Computed values

formula, system, theory, remark, ΔE relative to the polar Pca2_1 phase [meV per formula unit]
Y-doped monoclinic Hf0.75Zr0.25O2 (P21/c) with Y on 12.5% of cation sites and charge-compensating vacancies on 3.12% of O sites, "no applied stress, one SQS realization with cell contents Hf21Zr7Y4O62", r2SCAN+rVV10, not checked against measurements, -16.3
non-polar orthorhombic (Pbcn) HfO2 with S on 3.12% of the anion sites, "Hf32O62S2 periodic cell, no epitaxial constraint, relaxed lattice", PBEsol, not checked against measurements, 32.0
ZrO2 in the tetragonal P42/nmc structure with S substituted on 6.25% of the anion sites, "Zr32O60S4 periodic cell, no epitaxial constraint, relaxed lattice", LDA, "the same calculation in r2SCAN+rVV10 missed its lab check; the tetragonal cell is distorted, and is tetragonal only on average", 40.9
t-phase HfO2 (space group P42/nmc) with 3.12 cation% Si and 3.12 cation% Ti, "no applied stress, one SQS realization with cell contents Hf30SiTiO64", LDA, "the same calculation in r2SCAN+rVV10 missed its lab check; the tetragonal cell is distorted, and is tetragonal only on average", 15.3
monoclinic (P21/c) HfO2 with Mg on 3.12% of the cation sites and Nb on 6.25% of the cation sites, "stress-free, one quasi-random Hf29Nb2MgO64 cell", r2SCAN, not checked against measurements, -59.4
"antipolar orthorhombic (Pbca) HfO2 with Y on 12.5% of the cation sites and compensating vacancies on 3.12% of the O sites, with the dopants filling adjacent cation planes in turn, normal to the polar phase's c axis", "stress-free, Hf28Y4O62 cell", HSE06 on r2SCAN+rVV10 geometries, not checked against measurements; a more distorted form of the stress-free polar phase is lower, -16.9
monoclinic (P21/c) HfO2 with N on 1.56% of the anion sites and F on 1.56% of the anion sites, "stress-free, Hf32O62NF cell", r2SCAN+rVV10, not checked against measurements, -47.4
monoclinic (P21/c) ZrO2 with Gd on 12.5% of cation sites and F on 6.25% of anion sites, "no applied stress, one SQS realization with cell contents Zr28Gd4O60F4", HSE06 on r2SCAN+rVV10 geometries, not checked against measurements, -50.3
"antipolar orthorhombic ZrO2 (Pbca) with 3.12 cat.% La, 3.12 cat.% Sc and charge-compensating oxygen vacancies (1.56% of O sites)", "no applied stress, one SQS realization with cell contents Zr30LaScO63", HSE06 on r2SCAN+rVV10 geometries, not checked against measurements, -7.1
antipolar Pbca Hf0.5Zr0.5O2 co-doped with 6.25% Y on the cation sublattice and 3.12% H on the anion sublattice, "no applied stress, one SQS realization with cell contents Hf15Zr15Y2O62H2", PBEsol, not checked against measurements, -10.2
ZrO2 in the tetragonal P42/nmc structure with Se substituted on 6.25% of the anion sites, "Zr32O60Se4 periodic cell, no epitaxial constraint, relaxed lattice", r2SCAN+rVV10, "this method missed its lab check; the tetragonal cell is distorted, and is tetragonal only on average", 50.9
P21/c HfO2 with 9.38% of the cations replaced by La and 9.38% by V, "no applied stress, one SQS realization with cell contents Hf26La3V3O64", HSE06 on r2SCAN+rVV10 geometries, not checked against measurements; the polar phase is strongly distorted, 0.4
P21/c Hf0.5Zr0.5O2 with 12.5% of the cations replaced by Sc and 6.25% by Mo, "no applied stress, one SQS realization with cell contents Hf13Zr13Sc4Mo2O64", r2SCAN, not checked against measurements, -53.9
antipolar Pbca phase of HfO2 with Eu substituted on 6.25% of the cation sites and 1.56% of the O sites vacant for charge compensation, "no applied stress, one SQS realization with cell contents Hf30Eu2O63", PBEsol, not checked against measurements, -11.0
non-polar orthorhombic (Pbcn) HfO2 with Ba on 6.25% of the cation sites and Ta on 12.5% of the cation sites, "stress-free, one quasi-random Hf26Ta4Ba2O64 cell", LDA, not checked against measurements, 36.3
antipolar Pbca HfO2 co-doped with 3.12% Y on the cation sublattice and 1.56% H on the anion sublattice, "no applied stress, one SQS realization with cell contents Hf31YO63H", LDA, not checked against measurements, -16.2